interstitial H near the a-HfO2/a-InGaZn4O7 interface, within amorphous InGaZn4O7, 3.4 Å off interface 1, attached to 1 O in charge state q = +1, to 2 Zn in charge state q = -1
functional: TASK
remark: one site in one model; one charge is only metastable; the glass itself may hold the carrier; the same calculation in HSE06 missed its lab check
thermodynamic transition level ε(+1/-1) relative to the valence band maximum of amorphous InGaZn4O7: 2.51 eV

substitutional N on an O site with added H near the amorphous Al2O3/amorphous InGaZn4O7 interface, 6.4 Å deep in a-InGaZn4O7, measured from interface 1
functional: DFT (r2SCAN)
remark: one site in one model; a metastable level in HSE06; the glass itself may hold the carrier; includes a wider rearrangement of the stack; the same calculation in HSE06 missed its lab check
thermodynamic transition level ε(+2/+1) relative to the valence band maximum of amorphous InGaZn4O7: 0.71 eV